[r2SCAN] Mn3Ni9Ga4 (No. 123): bulk modulus = 175 GPa
[r2SCAN] CaCu4Al8 (I4/mmm): bulk modulus = 105 GPa
[r2SCAN] ordered Mg0.5Zn0.5Te0.5S0.5 (No. 156): bulk modulus = 52 GPa
[r2SCAN+D4] Nb2PtTe6 (No. 12): bulk modulus = 39 GPa
[r2SCAN+rVV10] ordered Hg0.75Zn0.25Se (No. 121): bulk modulus = 55 GPa
[r2SCAN+U] Cd(VO)2(PO4)2 (No. 43): bulk modulus = 131 GPa
[r2SCAN+rVV10] TlAg2GaSe4 (No. 82): bulk modulus = 50 GPa
[r2SCAN] MgTe2O5 (No. 60): bulk modulus = 65 GPa